{"compound": "ThIrAl(10-10)", "space_group": "P-62m", "system": "Th-terminated, with Ir beneath", "method": "r2SCAN meta-GGA", "surface energy σ [J/m^2]": 1.60}